Computed values

r2SCAN ΔSCF on r2SCAN+rVV10 geometries run on adsorbate-free Ru(0001), C atom (bonded to H, 2 C and Hf, and to Ru of the surface) of intact adsorbed HfCp2Cl2, surface coverage 0.99 nm⁻² (remark: its lab check passed, but had no case like this; at best metastable, as a reacted form is lower) finished: core-level C 1s binding energy (from the Fermi level, calibrated to one measured line) = 284.61 eV
r2SCAN ΔSCF on r2SCAN+rVV10 geometries run on bare NiSi(010), in the setting Pnma, whose b is the shortest axis, C atom (bonded to 3 H and S) of intact adsorbed MeSH, coverage 0.89 per nm² (remark: its lab check passed, but had no case like this; the thin slab distorts; the surface is metastable, as it has a lower form; at best metastable, as a reacted form is lower) finished: core-level C 1s binding energy (from the Fermi level, calibrated to one measured line) = 285.47 eV
HSE06 ΔSCF on r2SCAN+rVV10 geometries run on Si(100)-(2×1), with one NH2 and one H on each dimer, and every NH2 on the same side of the row, C atom (in C9H24HfN3; bonded to 3 H and C; one of 3 alike) of the adsorbed product of the step N-H* + Hf(NEtMe)4 → N-Hf(NEtMe)3* + HNEtMe, coverage 0.85 per nm² (remark: its lab check passed, but had no case like this; the product may have lower forms) finished: core-level C 1s binding energy (from the vacuum level of the adsorbate-free surface, calibrated to one measured line) = 289.13 eV
PBEsol ΔSCF on r2SCAN+rVV10 geometries run on OH-terminated amorphous SiO2 (4.1 OH nm⁻²), C atom (in CH3; bonded to 3 H, and to Si of the surface) of reacted AlMe3 (split into C2H6Al (on O) and CH3 (on Si)), surface coverage 0.69 nm⁻² (remark: its lab check passed, but had no case like this; one small patch, and a learned potential made the glass; the surface is metastable, as it has a lower form; other products may be lower) finished: core-level C 1s binding energy (from the vacuum level of the adsorbate-free surface, calibrated to one measured line) = 290.60 eV
PBEsol ΔSCF on r2SCAN+rVV10 geometries run on amorphous HfO2 with 6.7 OH per nm², C atom (bonded to 2 O and C) of intact adsorbed acetic acid, coverage 0.84 per nm² (remark: its lab check passed, but had no case like this; one small patch, and a learned potential made the glass; less sure, as electrons probably drifted into a level that the hole pulls down) finished: core-level C 1s binding energy (from the vacuum level of the adsorbate-free surface, calibrated to one measured line) = 293.73 eV
r2SCAN ΔSCF on r2SCAN+rVV10 geometries run on bare W(110), C atom (bonded to 3 H and Si, and to W of the surface) of intact adsorbed SiMe3(NHSiMe3), coverage 0.88 per nm² (remark: its lab check passed, but had no case like this; at best metastable, as a reacted form is lower) finished: core-level C 1s binding energy (from the Fermi level, calibrated to one measured line) = 283.92 eV
RPBE ΔSCF on r2SCAN+rVV10 geometries run on 0.5 ML O(3-fold hollow)/Mo(110)-(2×1), C atom (bonded to H and 2 C, and to 2 Mo of the surface) of intact adsorbed MgCp2, surface coverage 0.89 nm⁻² (remark: its lab check passed, but had no case like this; partly dissociated, with a bond stretched by over 18%) finished: core-level C 1s binding energy (from the Fermi level, calibrated to one measured line) = 284.12 eV
RPBE ΔSCF on r2SCAN+rVV10 geometries run on bare TiN(100), C atom (bonded to H and 2 C) of intact adsorbed hexafluoroacetylacetone (enol), coverage 0.86 per nm² (remark: its lab check passed, but had no case like this; at best metastable, as a reacted form is lower) finished: core-level C 1s binding energy (from the Fermi level, calibrated to one measured line) = 284.75 eV
r2SCAN ΔSCF on r2SCAN+rVV10 geometries run on Si0.5Ge0.5(100)-(2×1):H with one H per dimer atom, C atom (in C5H3F6O2; bonded to 2 C and O) of reacted hexafluoroacetylacetone (enol) (turned into C5H3F6O2 (with H from the slab, on Si)), surface coverage 0.82 nm⁻² (remark: its lab check passed, but had no case like this; one random arrangement of the alloy; other products may be lower) finished: core-level C 1s binding energy (from the vacuum level of the adsorbate-free surface, calibrated to one measured line) = 291.62 eV
PBEsol ΔSCF on r2SCAN+rVV10 geometries run on gaseous N,N'-dimethyl-2,4-pentanediimine (enamine) (Hnacnac), C atom (bonded to 3 H and N; C-N 1.44 Å), free gas-phase molecule finished: core-level C 1s binding energy (from the vacuum level, calibrated to one measured line) = 291.55 eV, core-level C 1s binding-energy shift (relative to C bonded to 4 H in gaseous CH4) = 0.71 eV
RPBE ΔSCF on r2SCAN+rVV10 geometries run on clean NiAl(110), C atom (bonded to 3 H and S) of intact adsorbed MeSH, surface coverage 1.08 nm⁻² (remark: its lab check passed, but had no case like this) finished: core-level C 1s binding energy (from the Fermi level, calibrated to one measured line) = 285.23 eV
PBEsol ΔSCF on r2SCAN+rVV10 geometries run on gaseous tetracarbonylnickel (Ni(CO)4), C atom (bonded to O and Ni; one of 4 alike), isolated molecule (remark: its lab check passed, but lacked some of these elements) finished: core-level C 1s binding energy (from the vacuum level, calibrated to one measured line) = 294.01 eV, core-level C 1s binding-energy shift (relative to C bonded to 4 H in gaseous CH4) = 3.17 eV